Calculated properties

r2SCAN+D4 predicts that Bi₂Sr₂O₇ (No. 74) (under biaxial strain of +0.5% in the (010) plane) has an E_strained − E_unstrained of 0.470 meV atom⁻¹ and a mean biaxial stress (tension positive) of 0.994 GPa.
rev-vdW-DF2 gives WSTe (No. 160) (under biaxial strain of -1% in the (0001) plane) an E_strained − E_unstrained of 3.037 meV atom⁻¹ and a mean biaxial stress (tension positive) of -2.167 GPa.
r²SCAN gives Ga₃InPAs₃ (No. 160) (uniaxially strained by +1% along [11̄00]) an E_strained − E_unstrained of 0.801 meV atom⁻¹ and an axial stress under uniaxial loading (tensile positive) of 1.091 GPa.
LDA gives In2GaAlP4 (Cm) (-2.4% biaxial strain in the (100) plane) an E_strained − E_unstrained of 14.32 meV atom⁻¹ and a mean biaxial stress (tension positive) of -4.287 GPa.
r²SCAN predicts that Au₂BaO₄ (No. 88) (+2.4% axial strain along [001] at fixed cross-section) has an E_strained − E_unstrained of 6.402 meV atom⁻¹ and an axial stress under uniaxial loading (tensile positive) of 5.420 GPa.
PET-OMat-S (machine-learned potential) predicts that ZnO (No. 160) (uniaxially strained by +1.5% along [0001]) has an E_strained − E_unstrained of 1.262 meV atom⁻¹ and an axial stress under uniaxial loading (tensile positive) of 2.268 GPa.
GGA-PBEsol predicts that Li₅NBr₂ (No. 71) (shear strain of +2.25% between the [010] and [100] directions) has an E_strained − E_unstrained of 0.657 meV atom⁻¹ and a shear stress component of 0.556 GPa.
PET-OMat-S (machine-learned potential) predicts that CaKBr₃ (No. 63) (under biaxial strain of -0.75% in the (001) plane) has an E_strained − E_unstrained of 0.377 meV atom⁻¹ and a mean biaxial stress (tension positive) of -0.244 GPa.
GGA-PBEsol predicts that KHg2InSe4 (I222) (+4.5% shear strain between [100] and [010]) has an E_strained − E_unstrained of 2.551 meV atom⁻¹ and a shear stress component of 0.604 GPa.
GFN1-xTB (tight binding) predicts that AlB₃N₄ (No. 215) (uniaxially strained by -1% along [110]) has an E_strained − E_unstrained of 1.086 meV atom⁻¹ and an axial stress under uniaxial loading (tensile positive) of -4.847 GPa.
HSE predicts that Au₂Ca₂AsP (No. 156) (shear strain of +1.8% between the [0001] and [112̄0] directions) (remark: doubtful) has an E_strained − E_unstrained of 0.503 meV atom⁻¹ and a shear stress component of 0.421 GPa.
r²SCAN predicts that ordered AlP₀.₇₅As₀.₂₅ (No. 121) (uniaxially strained by +2.4% along [001]) has an E_strained − E_unstrained of 3.512 meV atom⁻¹ and an axial stress under uniaxial loading (tensile positive) of 2.292 GPa.